monoclinic PbZn3TeSe2S (Pm)
functional: HSE06 hybrid DFT
calculated energy gap: 1.79 eV

orthorhombic HfCuGaAl (Pmmm)
functional: DFT (PBEsol)
formation energy per atom: -0.40 eV per atom